First-principles data

[hybrid DFT (HSE06)] polar-oriented GaN with SiO2 overlayers, N atom (bonded to 1 H at 1.01 Å and 3 Ga at 1.93 to 1.95 Å; bonded to the added H; 0.9 Å into the GaN from the interface at the N face (000-1) of GaN) at interstitial H (charge +1; 0.1 Å into the amorphous SiO2 from the interface at the N face (000-1) of GaN) in a stack (remark: one small model of the interface): ground-state N partial charge from intrinsic atomic orbitals = -0.82 e
[hybrid DFT (HSE06)] polar-oriented Al0.25Ga0.75N with Si3N4 overlayers, N atom (bonded to 4 Si at 1.78 to 1.96 Å; 2.1 Å from the defect's centre; 4.1 Å into the amorphous Si3N4 from the interface at the N face (000-1) of Al0.25Ga0.75N) at an N vacancy (charge +3; 4.0 Å into the amorphous Si3N4 from the interface at the N face (000-1) of Al0.25Ga0.75N) in a stack (remark: one small model of the interface): ground-state N partial charge from intrinsic atomic orbitals = -1.03 e
[hybrid DFT (HSE06)] coherently strained Al0.25Ga0.75N on GaN(0001), N atom (bonded to 4 Ga at 1.94 to 1.96 Å; 3.2 Å from the defect's centre; 3.5 Å into the GaN from the interface at the N face (000-1) of GaN) at an N vacancy (charge 0; spin moment 1 μB; 3.6 Å into the GaN from the interface at the N face (000-1) of GaN) in a stack (remark: one small model of the interface; the alloy is an ordered stand-in): ground-state N partial charge from intrinsic atomic orbitals = -0.85 e